Calculated properties

* rhombohedral TbH2Br [No. 166]: rev-vdW-DF2 (remark: 4f moments left out) magnetization M 0.00 μB/atom
* tetragonal CuY2Sb4 [No. 115]: r2SCAN meta-GGA magnetization M 0.00 μB/atom
* Ag2CuFeO4 [C2/m]: r²SCAN+U magnetization M 0.07 μB/atom
* SrPd2Ag3 [P6/mmm]: r2SCAN meta-GGA magnetization M 0.00 μB/atom
* LaRhTeO6 [P-31c]: HSE06 hybrid DFT magnetization M 0.00 μB/atom
* cuprite Cu2O: HSE06 hybrid DFT magnetization M 0.00 μB/atom
* monoclinic ZnCd2Te3 [No. 9]: r²SCAN+rVV10 magnetization M 0.00 μB/atom
* Al3AsTe3 [Cm]: r²SCAN+rVV10 magnetization M 0.00 μB/atom
* tetragonal Co2BiO6 [No. 136]: r2SCAN meta-GGA magnetization M 0.31 μB/atom
* rhombohedral Fe3ReZr2 [No. 166]: r2SCAN meta-GGA magnetization M 0.00 μB/atom
* triclinic WSn8Pt7S8 [No. 1]: r2SCAN meta-GGA magnetization M 0.00 μB/atom
* Ti7V16SiO56 [R-3]: r2SCAN meta-GGA magnetization M 0.00 μB/atom
* monoclinic BeCd11Hg12O24 [No. 12]: r²SCANh magnetization M 0.00 μB/atom
* rhombohedral CsTe2O6 [No. 166]: HSE06 hybrid DFT magnetization M 0.00 μB/atom
* monoclinic Bi2AsSe2 [No. 12]: r²SCAN+rVV10 magnetization M 0.00 μB/atom
* triclinic NiAsO3 [No. 1]: HSE06 hybrid DFT magnetization M 0.00 μB/atom